DFT results

Task: estimate the r2SCAN+rVV10 result for a surface Ru atom (bonded to 2 H, 6 Al and 4 Ru; 0.1 Å above the adsorbate-free surface's top heavy atom; one of 3 alike) beside reacted trisilylamine (split into H4NSi3 (on Al and Ru) and 5 × H (on Ru)) on clean RuAl(110) surface (coverage 1.00 per nm²) (remark: other products may be lower).
Answer: shortest bond length Ru-H 1.83 Å, longest bond length Ru-H 1.84 Å, shortest bond length Ru-Al 2.56 Å, longest bond length Ru-Al 2.65 Å, shortest bond length Ru-Ru 2.84 Å and longest bond length Ru-Ru 3.06 Å

Q: What does r2SCAN+rVV10 give for a surface Ru atom (bonded to 2 H and 9 Ru, and to C of the adsorbate; 0.1 Å above the adsorbate-free surface's top heavy atom) beside intact adsorbed 3-hexyne on (0001) surface of ruthenium with every fcc hollow occupied by one hydrogen atom (coverage 0.99 per nm²) (remark: at best metastable, as a reacted form is lower; a bond of the surface opens)?
A: The shortest bond length Ru-H is 1.79 Å, the longest bond length Ru-H is 1.82 Å, the shortest bond length Ru-Ru is 2.61 Å, the longest bond length Ru-Ru is 2.77 Å and the bond length Ru-C (to the adsorbate) is 2.07 Å.